* vacant O site near the interface of orthorhombic-phase Hf0.5Zr0.5O2(100) on amorphous SiO2, 0.6 Å into the amorphous SiO2 from interface 1: r2SCAN meta-GGA (remark: one site in one model; shallow levels aren't counted; includes a wider rearrangement of the stack) q_stable at E_F = E_VBM of orthorhombic Hf0.5Zr0.5O2 2 e